Computed values

| formula | symmetry | case | theory | result |
|---|---|---|---|---|
| FePtPd₆ | P4/mmm | - | LAK | density of states within about 0.2 eV of the Fermi level 0.814 states/eV per atom; spin polarisation near the Fermi level -60.82 %; largest spin moment on one atom 3.536 μB |
| SnGeSi₁₂ | R3m | -1.5% isotropic strain within the (0001) plane | DFT (PBEsol) | strain normal to the (0001) plane 0.743 % |